Calculated properties

S₈Ta₅, molybdenum substitutional on tantalum (Mo_Ta) (site 1 of 3) in a sheet, 1 in every 10 substituted; vdW-DF-cx (remark: doubtful: it includes the strain energy of another functional's geometry); substitution energy E_sub: 0.55 eV
Ba₃BrInSe₄ [Fmmm], chlorine substitutional on bromine (Cl_Br), 1 in every 4 substituted; DFT-r2SCAN; substitution energy E_sub: -0.41 eV
Si₃Y [I4/mmm], calcium substitutional on yttrium (Ca_Y) (17-fold site), 1 in every 8 substituted; DFT-r2SCAN (remark: doubtful); substitution energy E_sub: 0.61 eV
Al₃Ca₂MgPt₄ [P4̄m2], lithium substitutional on magnesium (Li_Mg), 1 in every 4 substituted; rMS-RPBEl (remark: doubtful: it includes the strain energy of another functional's geometry); substitution energy E_sub: 0.29 eV
antiperovskite Ca3SnO [Pm-3m], C substituting for O, 1 in 8; DFT-PBEsol; substitution energy E_sub: 7.46 eV
Al₂GaIn₃Sb₆ [P2], thallium substitutional on indium (Tl_In) (site 1 of 2), 1 in every 6 substituted; DFT-PBEsol; substitution energy E_sub: 0.55 eV
BaH₄O₄P₂ [Ccce], fluorine substitutional on oxygen (F_O), 1 in every 16 substituted; r²SCAN+D4 (remark: doubtful: it includes the strain energy of another functional's geometry); substitution energy E_sub: 1.68 eV
CaO₃Si-walstromite, hydrogen substitutional on oxygen (H_O) (site 1 of 9), 1 in every 36 substituted; SevenNet-l3i5 (machine-learned potential); substitution energy E_sub: 5.04 eV
Cd₇HgSe₇Te [P3m1], gallium substitutional on cadmium (Ga_Cd) (site 1 of 7), 1 in every 21 substituted; DFT-PBEsol; substitution energy E_sub: 0.62 eV
P, arsenic on a lattice site (As_P) in a sheet, 1 in every 48 substituted; DFT-r2SCAN; substitution energy E_sub: 0.14 eV
cubic In₂O₃, iron substitutional on indium (Fe_In) (site 1 of 2), 1 in every 16 substituted; r²SCAN+rVV10; substitution energy E_sub: 1.01 eV
CCaGe₂Mo₂ [P4/mmm], sulfur substitutional on carbon (S_C), 1 in every 4 substituted; BEEF-vdW (remark: doubtful: it includes the strain energy of another functional's geometry); substitution energy E_sub: -0.87 eV
AgLa₄Pt₃ [Pmm2], gold substitutional on silver (Au_Ag), 1 in every 4 substituted; DFT-HSE06; substitution energy E_sub: -1.17 eV
Ga₁₂Mn [Im3̄], copper substitutional on manganese (Cu_Mn), 1 in every 4 substituted; PET-OMat-S (machine-learned potential); substitution energy E_sub: 0.43 eV
Cd₅Te₆Zn [R3], chlorine substitutional on tellurium (Cl_Te) (site 3 of 4), 1 in every 12 substituted; DFT-PBEsol; substitution energy E_sub: 0.38 eV
MoS₅Te₃W₃ [Pm], arsenic substitutional on sulfur (As_S) (site 4 of 5), 1 in every 10 substituted; r²SCAN+D3(BJ)-ATM; substitution energy E_sub: 2.08 eV
La₂NiPt₃Si₄ [C222], germanium substitutional on silicon (Ge_Si) (site 2 of 3), 1 in every 12 substituted; DFT-r2SCAN; substitution energy E_sub: 0.44 eV
Ge₉Si₇ [P3m1], arsenic substitutional on germanium (As_Ge) (site 6 of 9), 1 in every 27 substituted; DFT-HSE06 (remark: doubtful: it includes the strain energy of another functional's geometry); substitution energy E_sub: 0.69 eV
V6RhPt [Pm-3], Fe substituting for Rh, 1 in 4; PET-OMat-S (machine-learned potential); substitution energy E_sub: 0.57 eV
Pt₅Zr₃ [P4/mmm], titanium substitutional on zirconium (Ti_Zr) (14-fold site), 1 in every 12 substituted; optPBE-vdW (remark: doubtful: it includes the strain energy of another functional's geometry); substitution energy E_sub: 0.53 eV
BaHg₂ [Imma], zinc substitutional on mercury (Zn_Hg), 1 in every 16 substituted; DFT (LDA) (remark: doubtful: it includes the strain energy of another functional's geometry); substitution energy E_sub: 0.48 eV
low-pressure BMg₃N₃, ruthenium substitutional on magnesium (Ru_Mg) (4-fold site), 1 in every 18 substituted; DFT-HSE06 (remark: doubtful: it includes the strain energy of another functional's geometry); substitution energy E_sub: 4.61 eV
TaTe₄ [C2/c], palladium substitutional on tantalum (Pd_Ta), 1 in every 6 substituted; DFT-HSE06 (remark: doubtful: it includes the strain energy of another functional's geometry); substitution energy E_sub: 1.46 eV
Al₂Ga₃InN₆ [P31m], carbon substitutional on nitrogen (C_N) (next to 1 Al and 3 Ga), 1 in every 18 substituted; DFT (LDA) (remark: doubtful: it includes the strain energy of another functional's geometry); substitution energy E_sub: 4.52 eV
BiO₃Y₃ [P1̄], phosphorus substitutional on oxygen (P_O) (site 3 of 3), 1 in every 12 substituted; SevenNet-l3i5 (machine-learned potential); substitution energy E_sub: 3.29 eV
Na2ZrSe3 [C2/m], Ca substituting for Na (site 1 of 3), 1 in 12; WC (remark: doubtful: it includes the strain energy of another functional's geometry); substitution energy E_sub: -1.24 eV
Al₅PtTi [P4/mmm], germanium substitutional on aluminum (Ge_Al) (12-fold site), 1 in every 20 substituted; PET-OMat-S (machine-learned potential); substitution energy E_sub: 0.63 eV
Cu2ZnGeTe4 [I-42m], Sn substituting for Zn, 1 in 4; DFT-r2SCAN (remark: doubtful); substitution energy E_sub: 1.51 eV
phi-AgIn₂ [I4/mcm], gold substitutional on indium (Au_In), 1 in every 16 substituted; MACE-MPA-0 (machine-learned potential); substitution energy E_sub: -0.05 eV
AuSb₂Sn₃ [I4/mmm], magnesium substitutional on tin (Mg_Sn) (next to 4 Au and 2 Sb), 1 in every 15 substituted; DFT-PBEsol; substitution energy E_sub: -0.18 eV
Ge₄HfLa₂Pt₃ [C222], silicon substitutional on germanium (Si_Ge) (site 1 of 3), 1 in every 12 substituted; optB88-vdW (remark: doubtful: it includes the strain energy of another functional's geometry); substitution energy E_sub: -0.37 eV
stannite Cu₂GeS₄Zn [I4̄2m], iron substitutional on copper (Fe_Cu), 1 in every 10 substituted; DFT (LDA) (remark: doubtful: it includes the strain energy of another functional's geometry); substitution energy E_sub: 1.00 eV